Ta₄MoAs₄ (tantalum molybdenum arsenide) (I4/m, tetragonal) was studied in r²SCAN, where its density of states at the Fermi level with spin-orbit coupling equals 0.26 per eV per atom.
Within r²SCAN, Na3ScF6 (P21/c) is found to have an elastic constant C44 of 25.9 GPa, an elastic constant C55 of 21.3 GPa, an elastic constant C66 of 28.4 GPa, an elastic constant C15 of -1.3 GPa, an elastic constant C25 of -0.8 GPa and an elastic constant C35 of 5.8 GPa.
Within r²SCAN shifted to the HSE06 gap, RbAgTc₂O₈ (rubidium silver technetium oxide) (C2/m, monoclinic) is found to have a refractive index at 589 nm approximately along c* of 2.02, a RI at 589 nm (vibration direction 6° from a) of 2.17 and a real part of the refractive index for E ∥ b at 589 nm of 2.20.
Within r²SCAN+U, MgCd₂PuO₆ (magnesium cadmium plutonium oxide) (R3, rhombohedral) is found to have a per-atom electron population of the occupied O(2p) states of 4.9 and an O 2p-band center vs. VBM (occupied states) of -2.46 eV.
K₂GaI₅ (potassium gallium iodide) (I4mm, tetragonal) was studied in r²SCAN+SOC, where its magnitude of the valence-band spin splitting equals 140 meV, its CB spin splitting equals 0.00 meV and its coefficient α of the linear-in-k spin splitting in the conduction band equals 0.16 eV Å.
Within r²SCAN, KVO₂(SO₄)·3H₂O (P2₁, monoclinic) is found to have a G of 19.9 GPa, an elastic modulus of 50.2 GPa, a lateral contraction ratio ν of 0.26, a mass density of 2.41 g/cm^3, a bulk modulus (K) of 30.5 GPa and a universal elastic anisotropy index of 1.7.
Within r²SCAN, LiGaCl₃ (lithium gallium chloride) (Pnma, orthorhombic) is found to have an electron DOS mass mde of 3.4 m₀, a CB effective density of states at 300 K of 1.6e+20 per cm³, an E_CB2 − E_CB1 of 0.00 eV, an effective mass of holes of 3.5 m₀, a hole density-of-states effective mass of 3.8 m₀ and a valence band effective density of states Nv at 300 K of 1.9e+20 per cm³.
Li₅OsO₆ (lithium osmium oxide) (C2/m, monoclinic) was studied in r²SCAN, where its effective mass of holes in the b direction equals 3.0 m₀, its effective hole mass along a direction 7° from the a axis equals 4.1 m₀ and its hole effective mass at 7° from the normal to the ab plane equals 20 m₀.
Al₂Sr₃SbO₉ (P3̄m1, trigonal) was studied in r²SCAN, where its normalized volume derivative of the magnetic moment, (V/M)(dM/dV) equals 0.05 and its bulk modulus (K) equals 172 GPa.
Within r²SCAN, intermetallic ZrNiPdSn (F4̄3m, cubic) is found to have a density of states at the Fermi level with spin-orbit coupling of 0.46 per eV per atom.
intermetallic Np₂Co₂In (P4/mbm, tetragonal) was studied in r²SCAN, where its imaginary part of the interband dielectric function at 0.5 eV equals 84, its imaginary part of the interband dielectric function at 0.75 eV equals 61, its imaginary part of the interband dielectric function at 1 eV equals 42, its imaginary part of the interband dielectric function at 1.25 eV equals 38, its imaginary part of the interband dielectric function at 1.5 eV equals 30 and its imaginary part of the interband dielectric function at 2 eV equals 22.
Within r²SCAN, Zn₂In₂F₇ (zinc indium fluoride) (C2/m, monoclinic) is found to have a G of 22.1 GPa, an elastic modulus of 59.7 GPa, a lateral contraction ratio ν of 0.35, a mass density of 5.54 g/cm^3, a bulk modulus (K) of 64.6 GPa and a universal elastic anisotropy index of 1.1.
The 121Sb Mössbauer spectrum of Y₄SbTe₂S (P2/m, monoclinic) was studied in r²SCAN+rVV10, where its isomeric shift of Sb referred to InSb equals 1.69 mm/s, its quadrupolar coupling constant at the Sb nucleus equals -0.62 mm/s, its principal EFG component Vzz at the Sb site equals 1.42 ×10²¹ V/m² and its (Vxx − Vyy)/Vzz at the Sb site equals 0.67.
Within r²SCAN+rVV10, C12H28O4P2PtS4 (P-1) is found to have an elastic constant C11 of 16.4 GPa, an elastic constant C12 of 4.6 GPa, an elastic constant C13 of 3.0 GPa, an elastic constant C22 of 17.9 GPa, an elastic constant C23 of 11.5 GPa and an elastic constant C33 of 17.4 GPa.
Y₃Li₄SbS₈ (R3̄m, rhombohedral) was studied in r²SCAN, where its enthalpy of formation equals -1.77 eV atom⁻¹.
Within r²SCAN, SrCrU₂N₅ (strontium chromium uranium nitride) (Immm, orthorhombic) is found to have an electron effective mass along [001] of 1.6 m₀, an electron effective mass along the b axis of 3.5 m₀ and an a-axis electron effective mass of 8.6 m₀.